Within LDA, Fe3Al (Fm-3m) (-3.6% uniaxial strain along [111]) (remark: doubtful) is found to have a magnetocrystalline anisotropy K per atom (K > 0 for an easy axis) of 0.022 meV/atom, a MAE per unit volume (positive for easy-axis anisotropy) of 0.343 MJ/m³, an atomic orbital magnetic moment (most magnetic element) of 0.015 Bohr magnetons, an E(ε) − E(0) of 20.26 meV/atom and a tension-positive uniaxial stress of -17.91 GPa. In the lab, unstrained Fe3Al (Fm-3m) shows a magnetic anisotropy constant of -0.008 MJ/m³ (298 K, annealed, fully ordered, 13.9 wt% Al).

Within r²SCAN, In4GaSb4As (I-4m2, #119) is found to have a lowest optical-branch frequency at the BZ center (negative for an imaginary mode) of 35.56 cm^-1.